{"compound": "zinc-blende ZnTe", "system": "boron replacing zinc, charge state +1, free-carrier scattering neglected, defect concentration 1 × 10²⁰ cm⁻³", "method": "HSE06 (partly with r2SCAN force constants) + T-matrix and Boltzmann transport", "remark": "the same calculation in r2SCAN missed its lab check on dopants that give free carriers; the defect's scattering is probably a little low", "LTC at room temperature with the defect modelled solely by changes in interatomic force constants [W/mK]": 14.2}